Computed values

DFT-PBE run on cubic CoSbS (cobalt sulfoantimonide) (P213, no. 198) finished: density = 7.07 g/cm³, energy above competing phases = 13 meV/atom, cohesive energy = 3.94 eV/atom [experiment: density = 7.08 g/cm³ (ullmannite type, high-pressure modification, 298 K, X-ray density)]
DFT (r2SCAN) run on monoclinic NpGa2 (C2/m, no. 12) finished: energy of formation = -0.55 eV per atom
vdW-DF-cx run on α-anhydrous magnesium chloride (R-3m, no. 166) finished: density = 2.31 g/cm³, energy above competing phases = -977 meV/atom [experiment: density = 2320 kg/m³ (hexagonal, 298 K)]
DFT-PBE run on orthorhombic Ba3Pb5 (Cmcm, no. 63) finished: computed band gap = 0.00 eV
hybrid DFT (HSE06) run on orthorhombic K2LiSb (Cmcm, no. 63) finished: computed band gap = 1.37 eV
r2SCAN+U run on triclinic NaMnAsPO7 (P1, no. 1) finished: net moment = 0.00 μB per atom
r2SCAN+rVV10 run on monoclinic Tl2Mn3Se4 (Cm, no. 8) finished: volume = 25.2 Å³ per atom
r2SCANh run on tetragonal K2LiLuP2 (P-4m2, no. 115) finished: computed least direct gap = 3.10 eV, density = 3.44 g/cm³, energy above competing phases = -23 meV/atom
DFT (r2SCAN) run on Zr2VH6 (P4/nmm) finished: density = 5.45 g/cm³, energy above competing phases = 30 meV/atom, cohesive energy = 3.83 eV/atom, states at Fermi level = 0.20 per eV per atom
HSE06 with spin-orbit coupling run on rhombohedral LuCuS2 (R-3m, no. 166) finished: excess of the least direct gap over the band gap by HSE06 with spin-orbit coupling = 0.60 eV, narrowing of HSE06's band gap by spin-orbit coupling = 0.01 eV
r2SCAN with independent particles and HSE06's gap, at 589 nm run on trigonal LaAl2(BO3)3 (P321, no. 150), gap: HSE06, wavelength: 589, thickness: 500 finished: refractive index at 589 nm = 1.74, birefringence at 589 nm = 0.040
r2SCAN+rVV10 fit to orders run on tetragonal Co2PtS3 (P42/mmc, no. 131) finished: Curie-Weiss temperature by the fit to orders = -803 K